First-principles data

a (10-11)-oriented trigonal TiNbC surface (P3m1, No. 156) (top layer Ti, then C) was studied in r²SCAN, where its E_vac − EF equals 3.87 eV.
The (10-11) surface of In2Ti5N3 (R-3m) (ending in Ti over N, In, Ti and Ti) was studied in r²SCAN, where its E_vac − EF equals 3.39 eV.
Within r²SCAN, a (110)-oriented C15 UMn2 surface (top layer half a plane of Mn, then UMn) is found to have an E_vac − EF of 3.87 eV.
Within r²SCAN, a (10-11)-oriented hexagonal WCo3 surface (P-6m2, No. 187) (top layer Co, then W) is found to have an E_vac − EF of 4.57 eV.
Within r²SCAN, a (0001)-oriented hexagonal Ni7B3 surface (P63mc, No. 186) (top layer Ni (out of 4 Ni), then 3 B) is found to have an E_vac − EF of 4.67 eV.
a (100)-oriented γ-Au5Zn8 surface (top layer half a plane of Au2Zn4, then Au2Zn4) was studied in r²SCAN, where its E_vac − EF equals 4.44 eV.
a (100)-oriented tetragonal ordered Ta0.5Nb0.5SiAs surface (P4mm, No. 99) (top layer NbSiAs, then TaSiAs) was studied in r²SCAN, where its E_vac − EF equals 4.43 eV.
a (001)-oriented tetragonal Sr2MgPt4Sn3 surface (P-4m2, No. 115) (top layer half a plane of Sr, then Sn) was studied in r²SCAN, where its E_vac − EF equals 2.45 eV.
Within r²SCAN+rVV10, a (40-1)-oriented monoclinic MnCr2Se6 surface (C2/m, No. 12) (top layer Se, then Se, Mn, Se and Cr) is found to have an E_vac − EF of 5.89 eV.
Within r²SCAN, a (010)-oriented orthorhombic Ho3Pt surface (Pnma, No. 62) (top layer Ho, then HoPt) is found to have an E_vac − EF of 2.93 eV.
The (001) surface of Y5Ni2Bi (I4/mcm) (ending in half a plane of Bi over 2 Y) was studied in r²SCAN, where its E_vac − EF equals 3.76 eV.
The (110) surface of DyFe4Al8 (I4/mmm) (ending in DyFe2 over 2 Al) was studied in r²SCAN, where its E_vac − EF equals 3.53 eV.
a (100)-oriented monoclinic Mo2SbS2 surface (P21/m, No. 11) (top layer Mo, then S) was studied in r²SCAN, where its E_vac − EF equals 3.70 eV.
The (10-11) surface of SmCrGe3 (P63/mmc) (ending in 2 Ge over Cr) was studied in r²SCAN, where its E_vac − EF equals 4.72 eV.
Within r²SCAN, a (110)-oriented orthorhombic LaNi surface (Cmcm, No. 63) (top layer La, then Ni) is found to have an E_vac − EF of 2.15 eV.
Within r²SCAN, the (010) surface of Y6P5Se (C2/m) (ending in Y2PSe over Y2P2) is found to have an E_vac − EF of 3.09 eV.
a (101)-oriented tetragonal La6FeCoIn2 surface (I4mm, No. 107) (top layer Co, then La3In and Fe) was studied in r²SCAN, where its E_vac − EF equals 3.40 eV.
a (010)-oriented orthorhombic YNiGe3 surface (Cmmm, No. 65) (top layer 2 Ge, then Ni) was studied in r²SCAN, where its E_vac − EF equals 5.26 eV.
a (01-12)-oriented rhombohedral Ta6Zn7 surface (R-3m, No. 166) (top layer TaZn2, then Ta) was studied in r²SCAN, where its E_vac − EF equals 4.29 eV.
Within r²SCAN, a (011)-oriented orthorhombic ordered TiGe0.25Si1.75 surface (I212121, No. 24) (top layer TiSi2, then TiGeSi) is found to have an E_vac − EF of 4.24 eV.
Within r²SCAN, a (20-1)-oriented monoclinic Ba2Ir3O10 surface (C2/m, No. 12) (top layer 2 O (out of BaO2), then 2 Ir) is found to have an E_vac − EF of 5.33 eV.
Within r²SCAN, the (102) surface of YMnSi (P4/nmm) (ending in Si over Y and Mn) is found to have an E_vac − EF of 3.79 eV.
The (001) surface of LuCu2Si2 (I4/mmm) (ending in half a plane of Lu over Si) was studied in r²SCAN, where its E_vac − EF equals 3.55 eV.
A (10-1) slab of monoclinic calcium ferrate(IV) (CaFeO3) (P21/c, No. 14) (top layer 2 O, then O) was studied in r²SCAN, where its E_vac − EF equals 5.65 eV.